DFT results

Rb$_4$CuAu$_3$O$_8$ (Cm, no. 8); SCAN0 (remark: doubtful: it includes the strain energy of another functional's geometry); energy of mixing from RbCuO2 and RbAuO2 in the Cmcm structure: 5.571 meV/atom